Computed values

Zr₃Ti₃SiAs₂ in P6̄2m, hexagonal | DFT-PBEsol (remark: doubtful) | resistivity from phonons at 300 K (in the basal plane) 79.25 μΩ cm | resistivity from phonons at 300 K (along c) 76.38 μΩ cm | electron-phonon coupling constant λ 0.201 | electrons' mean free path at 300 K 5.979 nm
CaIr₂BP in I4mm, tetragonal | DFT-r2SCAN | resistivity from phonons at 300 K (in the basal plane) 27.16 μΩ cm | resistivity from phonons at 300 K (along c) 23.09 μΩ cm | electron-phonon coupling constant λ 0.355 | electrons' mean free path at 300 K 7.900 nm
MgRh2B2 in I4/mmm, on the lattice of MgCo2B2 | DFT-r2SCAN | resistivity from phonons at 300 K (in the basal plane) 6.382 μΩ cm | resistivity from phonons at 300 K (along c) 13.66 μΩ cm | electron-phonon coupling constant λ 0.182 | electrons' mean free path at 300 K 23.03 nm
Nb3Ti2Mo4 in P-3m1 | DFT-r2SCAN | resistivity from phonons at 300 K (in the basal plane) 30.47 μΩ cm | resistivity from phonons at 300 K (along c) 32.22 μΩ cm | electron-phonon coupling constant λ 0.673 | electrons' mean free path at 300 K 3.233 nm